| Formula | Symmetry | Functional | Result |
|---|---|---|---|
| MgGaCrS4 | Imma, #74 | r2SCAN | Ga 4s PDOS per atom integrated over occupied states 1.0; occupied Ga 4s band center relative to the valence band maximum -6.98 eV; Ga 4p PDOS per atom integrated over occupied states 1.7; Cr 3d PDOS per atom integrated over occupied states 4.6; occupied Cr 3d band center relative to the valence band maximum -1.77 eV; S 3p PDOS per atom integrated over occupied states 4.8 |
| CsV2OS2 | P4/mmm, #123 | r2SCAN | Cs 5p PDOS per atom integrated over occupied states 6.0; cesium 5p band centre (filled states only, Fermi level at zero) -9.54 eV; V 3d PDOS per atom integrated over occupied states 3.5; vanadium 3d band centre (filled states only, Fermi level at zero) -2.15 eV; O 2p PDOS per atom integrated over occupied states 5.0; oxygen 2p band centre (filled states only, Fermi level at zero) -5.97 eV |